{"compound": "α-cristobalite SiO2(101) with 4.9 single silanols per nm²", "system": "band of the torsion of OH bonded to Si (one mode per cell) at the reacting site before the step O-HfCl(OH)2* + H2O → O-Hf(OH)3* + HCl (earlier: HfCl4 binds at O-H and loses Cl as HCl, then H2O replaces the grafted group's Cl with OH, releasing HCl (twice)), 1.6 nm² cell", "method": "r2SCAN+rVV10", "remark": "such values missed their lab check in r2SCAN+rVV10", "harmonic wavenumber [cm⁻¹]": 800}